1. clean m-HfO$_{2}$(001), surface Hf atom (bonded to 4 O, and to 2 Cl of the adsorbate; 0.8 Å below the adsorbate-free surface's top heavy atom) beside intact adsorbed ZrCl4, at a coverage of 0.95/nm²: PBEsol ΔSCF on r²SCAN+rVV10 geometries (remark: its lab check passed, but had no case like this; the surface is metastable, as it has a lower form; partly dissociated, with a bond stretched by over 18%; a bond of the surface opens; less sure for a transition metal in a compound) core-level Hf 4f7/2 binding-energy shift (relative to the substrate's own line) 0.28 eV